r2SCAN predicts that a Ga atom (bonded to 5 O; 3.18 Å from the defect) at interstitial H (charge -1; as H on metal; nearest metals Ga at 1.6 Å, Ga at 2.0 Å, Ga at 2.9 Å, Ga at 3.0 Å and In at 3.1 Å) in amorphous In-Ga oxide (In:Ga = 1:2) (remark: not checked against measurements; a learned potential made the glass; usually not the lowest form at this charge; without the cell's charged background, about 0.2 eV higher per unit of positive charge; with the core hole its sign may differ) has an initial-state Ga 1s binding-energy shift (relative to its element's mean in the defect-free film) of 0.10 eV and an initial-state Ga 1s binding-energy shift (relative to the same atom without the defect) of -0.33 eV.